First-principles data

Crystal; Symmetry; Case; Functional; Remark; Result
In5PAs4; #119; -; PET-MAD-S 1.6 (machine-learned potential); without LO-TO splitting; highest-frequency Γ mode without LO–TO splitting 302 cm-1
Sn3Bi2(0001); #164; 7.0 Å thick film; r2SCAN+SOC; -; workfunction 3.86 eV
vaesite (NiS2); -; -; DFT-LDA; -; DOS near E_F (about ±0.4 eV) 0.692 states/eV per atom
AlBAs2; #24; neutral vacant As site (site 3 of 3), 32 atoms per supercell, pure elements as reference; DFT (PBEsol); -; formation energy 2.90 eV
monoclinic GeP; -; -; r2SCAN+D3(BJ); -; harmonic mean of the directional hole effective masses 0.339 m_0
BiSbGa2Te6; P1; As substituting for Te (site 4 of 6), 1 in 18; PBE+D3(BJ); -; "cell length a 4.193 Å; lattice parameter b 7.038 Å; unit-cell parameter c 10.94 Å; ⟨d⟩ from the doped site to its 3 NNs 2.582 Å; volume change per atom -2.692 %"
NbWCr2N2; #129; -; r2SCAN meta-GGA; -; computed band gap 0.00 eV
Be2Cd2HgTe5(11-20); #160; 8.6 Å thick film; DFT-LDA; -; ionization potential (IP) 5.38 eV
ZrN(10-10); #194; 5.5 Å thick film; r2SCAN meta-GGA; doubtful: it includes the strain energy of another functional's geometry; E_surf 2.11 J/m²
TiMo2TaS8; Pmm2; neutral Mo vacancy (site 2 of 2), 24-atom cell, from the pure elements; r2SCAN+D3(BJ); -; formation energy 5.70 eV
A15 V3Ir; #223; -; PBEsol+SOC; -; DOS near E_F (about ±0.4 eV) 0.867 states/eV per atom
CuP2; #14; Ag replacing Cu, 1 of 8 replaced; LAK; doubtful: it includes the strain energy of another functional's geometry; ΔE_sub 0.69 eV